We ran DFT-HSE06 on vanadium substituting for Zr in zircon-type ZrSiO4 (with the pure elements as reservoirs) (remark: a hybrid suits this metal reservoir poorly; not checked against measurements) and found that its formation energy with Fermi level in mid gap is 4.40 eV, its most stable charge with Fermi level in mid gap is -1 e, its formation energy with Fermi level at valence band top (charge +1) is 4.13 eV, its formation energy with Fermi level at valence band top (charge 0) is 5.21 eV, its formation energy with Fermi level at valence band top (charge -1) is 7.63 eV and its formation energy with Fermi level at valence band top (charge -2) is 12.63 eV.
When Se substituting for O in rhombohedral YOF (No. 166) (with the pure elements as reservoirs) is calculated with rev-vdW-DF2 with HSE06 band edges (remark: not checked against measurements), the formation energy with Fermi level in mid gap is 6.19 eV and the most stable charge with Fermi level in mid gap is 0.00 e.
We ran DFT-HSE06 on C substituting for F in fluorite CaF2 (with the pure elements as reservoirs) (remark: not checked against measurements) and found that its formation energy with Fermi level in mid gap is 11.12 eV, its most stable charge with Fermi level in mid gap is 1 e, its formation energy with Fermi level at valence band top (charge +3) is -1.36 eV, its formation energy with Fermi level at valence band top (charge +2) is 2.30 eV, its formation energy with Fermi level at valence band top (charge +1) is 6.40 eV and its formation energy with Fermi level at valence band top (charge -1) is 18.17 eV.
When N at an interstitial site in Bi3SbTe6 (No. 166) (an ordered alloy, with the pure elements as reservoirs) is calculated with r²SCAN+rVV10 with HSE06 band edges (remark: a lower state may be missing; not checked against measurements), the formation energy with Fermi level in mid gap is 2.36 eV and the most stable charge with Fermi level in mid gap is -1 e.
We ran rev-vdW-DF2 with HSE06 band edges on Au at an interstitial site in zincblende CdS (with the pure elements as reservoirs) (remark: a lower state may be missing; not checked against measurements) and found that its formation energy with Fermi level in mid gap is 1.14 eV and its most stable charge with Fermi level in mid gap is 1 e.
When Mn substituting for Pb in galena (PbS) (No. 225) (with the pure elements as reservoirs) is calculated with rev-vdW-DF2 with HSE06 band edges (remark: not checked against measurements), the formation energy with Fermi level in mid gap is 0.35 eV and the most stable charge with Fermi level in mid gap is 0.00 e.
When Er substituting for Nb in B-Nb2O5 (No. 15) (with the pure elements as reservoirs) is calculated with DFT-HSE06 (remark: a hybrid suits this metal reservoir poorly; the guest's 4f shell is frozen; not checked against measurements), the formation energy with Fermi level in mid gap is 1.07 eV, the most stable charge with Fermi level in mid gap is -2 e, the formation energy with Fermi level at valence band top (charge 0) is 2.06 eV and the formation energy with Fermi level at valence band top (charge -2) is 5.15 eV.
When Pt at an interstitial site in tetragonal perovskite BaTiO3 (with the pure elements as reservoirs) is calculated with rev-vdW-DF2 with HSE06 band edges (remark: the perfect host is probably unstable at 0 K; a lower state may be missing; not checked against measurements), the formation energy with Fermi level in mid gap is 3.60 eV and the most stable charge with Fermi level in mid gap is 2 e.
When Ge on As's site in Al8SbAs7 (F-43m) (an ordered alloy, on the 24g site with 4 Al neighbours at a mean 2.47 Å, with the pure elements as reservoirs) is calculated with r²SCAN with HSE06 band edges (remark: not checked against measurements), the formation energy with Fermi level in mid gap is 1.76 eV and the most stable charge with Fermi level in mid gap is -1 e.
When Sr substituting for Zr in HfZrO4 (No. 2) (an ordered alloy, with the pure elements as reservoirs) is calculated with r²SCAN with HSE06 band edges (remark: not checked against measurements), the formation energy with Fermi level in mid gap is 4.76 eV and the most stable charge with Fermi level in mid gap is -2 e.
When Te on P's site in InAlP2 (P-4m2) (with the pure elements as reservoirs) is calculated with rev-vdW-DF2 with HSE06 band edges (remark: not converged with the cell's size; not checked against measurements), the formation energy with Fermi level in mid gap is 0.67 eV and the most stable charge with Fermi level in mid gap is 1 e.
We ran rev-vdW-DF2 with HSE06 band edges on Er on Mg's site in Mg3CdTe4 (P-43m) (an ordered alloy, with the pure elements as reservoirs) (remark: the guest's 4f shell is frozen; not checked against measurements) and found that its formation energy with Fermi level in mid gap is -0.28 eV and its most stable charge with Fermi level in mid gap is 1 e.
When N substituting for S in sphalerite (ZnS) (with the pure elements as reservoirs) is calculated with DFT-HSE06 (remark: a lower state may be missing; not checked against measurements), the formation energy with Fermi level in mid gap is 2.71 eV, the most stable charge with Fermi level in mid gap is -1 e, the formation energy with Fermi level at valence band top (charge +2) is 3.91 eV and the formation energy with Fermi level at valence band top (charge -1) is 4.40 eV.
When B on As's site in luzonite Ga3AlAs4 (P-43m) (an ordered alloy, with the pure elements as reservoirs) is calculated with r²SCAN with HSE06 band edges (remark: not checked against measurements), the formation energy with Fermi level in mid gap is 2.48 eV and the most stable charge with Fermi level in mid gap is -2 e.
We ran rev-vdW-DF2 with HSE06 band edges on B on Te's site in BiSbTe3 (P2/m) (an ordered alloy, on the 2n site with 1 Sb + 2 Bi neighbours at a mean 3.04 Å, with the pure elements as reservoirs) (remark: an unsure finite-size correction; not checked against measurements) and found that its formation energy with Fermi level in mid gap is 3.50 eV and its most stable charge with Fermi level in mid gap is -1 e.
We ran r²SCAN+rVV10 with HSE06 band edges on As at an interstitial site in GaAlSb2 (No. 115) (an ordered alloy, with the pure elements as reservoirs) (remark: a lower state may be missing; not checked against measurements) and found that its formation energy with Fermi level in mid gap is 2.44 eV and its most stable charge with Fermi level in mid gap is 0.00 e.